[DFT-r2SCAN] orthorhombic Sr3Au9In2 (Immm, orthorhombic): plasma frequency = 4.25 eV, rms Fermi velocity = 6.97 ×10⁵ m/s, resistivity times mean free path = 20.6 ×10⁻¹⁶ Ω m², lowest plasma frequency = 3.60 eV, highest plasma frequency = 5.00 eV, resistivity times mean free path along best axis = 15.3 ×10⁻¹⁶ Ω m²
[DFT-r2SCAN] TiNbMo2 (P4/mmm): plasma frequency = 7.84 eV, rms Fermi velocity = 5.29 ×10⁵ m/s, resistivity times mean free path = 4.88 ×10⁻¹⁶ Ω m², lowest plasma frequency = 7.72 eV, highest plasma frequency = 8.07 eV, resistivity times mean free path along best axis = 4.65 ×10⁻¹⁶ Ω m²